At the harmonic transition-state theory on r²SCAN+rVV10//rev-vdW-DF2 level, the reaction Rh(cyclo[CH2CHCHCHCHCH])(MeCp)* → Rh(MeCp)* + cyclo[CH2CHCHCHCHCH]* on Rh(111) (remark: the same calculation in rev-vdW-DF2 missed its lab check on barriers; the barrier may be too low, as DFT didn't follow the whole path; the barrier may be far too high, as the path may not begin at the reactant's lowest pose; the slab's lower magnetic state isn't used) shows a log10 of the rate constant of the forward reaction in s⁻¹ at 200 °C of 6.1, a log10 of the rate constant of the forward reaction in s⁻¹ at 300 °C of 7.3, a log10 of the rate constant of the forward reaction in s⁻¹ at 400 °C of 8.2 and a log10 of the backward rate constant in site⁻¹ s⁻¹ at 300 °C and unit coverages of 3.2.
According to CCSD(T)//ωB97X-D3(BJ), the metathesis reaction SiH2I2 + Al(C2H5)3 → SiHI2CH2CH3 + AlH(C2H5)2 in the gas phase (remark: not checked against measurements) has a H(products) − H(reactants) at 298 K of -24.8 kJ/mol.
At the RPBE//r²SCAN+rVV10 level, the reaction Mg(acac)2* → Mg vacancy + Mg(acac)2(g) at a top Mg atom (originally bonded to 5 F) on MgF2(110) (cell area 1.58 nm²) (remark: not checked against measurements; a state may be metastable) shows an E_des of the etch product of 1.42 eV.
According to harmonic transition-state theory on RPBE//rev-vdW-DF2, the bond scission of adsorbed CH2C(O)CHCO that gives CHC(O)CHCO* and H* on cobalt (0001) has a log10 of the rate constant of the forward reaction in s⁻¹ at 200 °C of 4.6, a log10 of the rate constant of the forward reaction in s⁻¹ at 300 °C of 6.1, a log10 of the rate constant of the forward reaction in s⁻¹ at 400 °C of 7.2 and a log10 of the backward rate constant in site⁻¹ s⁻¹ at 300 °C and unit coverages of 8.9.
According to HSE06-D3(BJ)//r²SCAN+rVV10, the etch reaction AlF3(s) + N2H4(g) → AlF3(N2H4)(g) of AlF3 bulk (R-3c) (remark: only r2SCAN+rVV10 has a lab check's verdict) has an overall reaction energy, normalized per atom removed of 1.33 eV.
According to r²SCAN+rVV10, a free-standing (100) film of 6 cation layers cut from rutile (P42/mnm) TiO2 (2×2 cell, with 1 H2O taken up on each face per 54 Å² cell) (remark: not checked against measurements) has an average Bader charge per cation in cation layer 1 from each surface, both sides averaged of 2.29 e, an average Bader charge per cation in cation layer 2 from each surface, both sides averaged of 2.35 e and an average Bader charge per cation in cation layer 3 from each surface, both sides averaged of 2.36 e.
At the transition-state theory on RPBE//r²SCAN+rVV10 level, the etch step *W + *Br → WBr(g) (the W is an adatom, and takes Br from the terrace) on W(110) bearing 0.9 terrace Br per nm² (cell area 1.13 nm²) (remark: not checked against measurements; a higher saddle may lie on the way; the products lie above the transition state) shows a log10(k/s⁻¹) for barrier crossing at 25 °C of 6.2, a log10(k/s⁻¹) for barrier crossing at 250 °C of 9.0 and a log10(k/s⁻¹) for barrier crossing at 600 °C of 10.5.
According to PBE0-D3(BJ)//ωB97X-D3(BJ), the gas-phase dissociative electron attachment e⁻ + TaEtCl4 → TaCl4 + C2H5⁻ (remark: not checked against measurements) has a thermodynamic energy threshold E_thr at 0 K of 2.56 eV.
According to DFT (PBEsol), the [11-2]-oriented open step edge on the (111) face of CoSi2 (fluorite structure, unreconstructed, terrace ending in a whole Si-Co-Si layer, one layer high, from the vicinal (132) surface with terraces 7.5 Å wide, second lowest-energy edge termination in PBEsol at midway chemical potentials, whose least coordinated atom is Si with 5 neighbours, stoichiometric, for the Si atom with 8 neighbours within 2.76 Å) has an outward displacement from the bulk position normal to the vicinal surface of 0.10 Å and an average relative bond-length change Δd/d_bulk of 1.0 %.
At the DFT (r2SCAN) level, a Ga atom (bonded to 5 O; 3.57 Å from the defect) at interstitial H (charge +1; as a hydroxyl; nearest metals In at 2.5 Å, Zn at 2.6 Å, In at 2.6 Å, Zn at 2.7 Å and Ga at 2.9 Å) in low-density a-InGaZnO4 (ρ = 5.53 g/cm³) (remark: such values missed their lab check; a learned potential made the glass; includes a lasting rearrangement of the glass) shows a gallium-71 quadrupolar coupling C_Q of 8.6 MHz and a quadrupolar asymmetry parameter ηQ of 0.53.
At the scalar-relativistic Hartree-Fock level, an isolated neutral O–Pt atom pair (lowest state found, E(AB) − E(A) − E(B)) (remark: not checked against measurements) shows a V(r = 0.2 Å) of 9727.7 eV, a V(r = 0.25 Å) of 6006.5 eV, a V(r = 0.3 Å) of 3891.4 eV, a V(r = 0.35 Å) of 2598.4 eV, a V(r = 0.4 Å) of 1800.8 eV and a V(r = 0.45 Å) of 1287.6 eV.
According to ωB97M-V//ωB97X-D3(BJ), the gas-phase dissociative ionization e⁻ + Zr(SiMe3)Cl3 → Zr(SiMe3)Cl2⁺ (rearranged) + Cl + 2 e⁻ (remark: not checked against measurements) has a thermodynamic energy threshold E_thr at 0 K of 11.41 eV.
According to hybrid DFT (HSE06), iron-doped wurtzite GaN (8.33% of cation sites) (σ = 0, single SQS configuration, Ga44Fe4N48) (remark: this method missed its lab check) has a calculated electronic band gap (counting any defect levels) of 2.86 eV.
According to DFT (r2SCAN), InGaZnO4 (R3m) with H on 1.56% of the O sites (7.7×10²⁰ cm⁻³) (crystal with Ga and Zn in separate layers, periodic array of neutral dopants, site beside 1 Ga and 3 Zn, at the undoped r2SCAN lattice) (remark: not checked against measurements) has an average relative lattice constant change expected on relaxing the supercell of 0.090 %, a c-axis lattice strain upon cell relaxation of 0.374 %, a relative linear expansion perpendicular to c expected on cell optimization of -0.051 %, a linear lattice strain per unit dopant concentration of 1.18 Å3 and a calculated ΔEg from dopant-induced strain only of -0.018 eV.
At the DFT (PBEsol) level, polar orthorhombic (Pca21) ZrO2 with La on 6.25% of the cation sites and compensating vacancies on 1.56% of the O sites ((111) thin film under +1% biaxial strain, one quasirandom Zr30La2O63 supercell) (remark: not checked against measurements) shows a one third of the trace of the static dielectric tensor at fixed strain of 29.2, a low-frequency dielectric constant along the growth direction at constant strain of 28.7, an ε∞ (mean) of 5.46, a clamped static relative permittivity along a (long axis) of 24.3, a static dielectric constant along b at fixed strain of 30.9 and a static relative permittivity εr along the polar c-axis at constant strain of 32.5.
At the r²SCAN molecular dynamics level, the Al primary knock-on atom (PKA) in Al2O3 (corundum lattice, 190-atom box at 0 K, 27.1 eV transferred to an atom with 6 bonds to O, knock-on direction roughly 3° from [0001], 46° from heading straight at a bonded atom, Al atom 2.6 Å ahead lying 0.1 Å off the initial line of flight, single simulation) shows a recoil atom kinetic energy after 3.23 fs of 24.67 eV, a recoil atom kinetic energy after 4.86 fs of 21.34 eV, a recoil atom kinetic energy after 7.41 fs of 14.03 eV, a recoil atom kinetic energy after 11.43 fs of 3.55 eV, a recoil atom kinetic energy after 16.98 fs of 0.04 eV and a recoil atom kinetic energy after 23.99 fs of 0.83 eV.
According to HSE06 on r²SCAN geometries, C_Si at the 60° perfect dislocation in Si (Fd-3m) (Burgers vector 1/2⟨110⟩, line along ⟨110⟩, glide plane (111), core structure: glide set, with a 5/7 ring and its core atoms paired along the line, one defect per 15.4 Å of line) (remark: the same calculation in r2SCAN missed its lab check) has a binding energy to the dislocation in charge state 0 (positive = attractive) of 1.37 eV.
At the PBE0-D3(BJ)//ωB97X-D3(BJ) level, the OH⁻ + Ge(OH)3 fragmentation channel in DEA to gaseous Ge(OH)4 (remark: not checked against measurements) shows a thermodynamic energy threshold E_thr at 0 K of 2.71 eV.
At the ωB97M-V//r²SCAN+rVV10 level, the reaction NH2* + butanal → N=C4H8* + H2O on AlN(0001) with 75% of the surface Al atoms bearing NH2 and 25% bearing NH3 (supercell area of 1.00 nm²) (remark: not checked against measurements; other bonds change too; the polar slab has an unscreened field) shows a reaction energy to the adsorbed products, relative to the separated reactants of -0.13 eV, a ΔE, separated reactants → separated products of 0.13 eV and a product desorption energy of 0.26 eV.
According to ωB97X-D3(BJ), gaseous AuS (name: gold monosulfide) has a zero point energy (ZPE) of 0.024 eV and a vibrational wavenumber in the harmonic approximation of 390 cm⁻¹.
At the ωB97M-V//ωB97X-D3(BJ) level, the gas-phase dissociative ionization e⁻ + HfCl(NMe2)2 → HfCl(NMe2) + NMe2⁺ + 2 e⁻ (remark: not checked against measurements; the spin-orbit correction may lower a closed shell slightly too much; a ground state's spin is unsure; the ion is taken intact, though it has a lower isomer) shows a thermodynamic energy threshold E_thr at 0 K of 12.61 eV.
According to LAK + Landauer transport, Ru-decorated Σ11 (113)[1-10] STGB of FCC Cu (on Cu sites, solute coverage 1.18 atoms/nm²) (remark: the same calculation in r2SCAN missed its lab check on pure metals' clean boundaries; the solute hardly binds there; the solute's site lies off the boundary plane; may not be converged) has a ΔγGB (specific resistance change from the clean GB) of 0.161 fΩ m², a specific resistance of 0.228 fΩ m², an average electron reflection coefficient of 20.5 % and a G/A (Landauer) of 0.8993 ×10¹⁵ S/m².
According to LC-ωPBE, silicon dangling bond with two Si neighbors and one O neighbor, near the interface of a HfO2/SiO2 bilayer on Si(001) (0.6 Å into the Si from interface 1, the upper (001) face of Si against SiO2, total charge 0, reaction: Si• + H2 → Si-H + H) (remark: one path at one site in one model; the released atom ends up bonded, not free; the same calculation in HSE06 missed its lab check) has an EIS − E(DB⁰) − E(H2, gas) of -0.19 eV, a transition-state energy, ETS, with the bare neutral dangling bond and H2 in the gas phase as the energy zero of 1.25 eV, an energy change from the isolated neutral dangling bond and gaseous H2 to the final state of 0.35 eV and a total-energy change from separated reactants to separated products of 0.89 eV.
At the PBE0-D3(BJ)//ωB97X-D3(BJ) level, the gas-phase dissociative ionization e⁻ + MoEtCl → MoEt + Cl⁺ + 2 e⁻ (remark: not checked against measurements) shows a thermodynamic energy threshold E_thr at 0 K of 17.35 eV.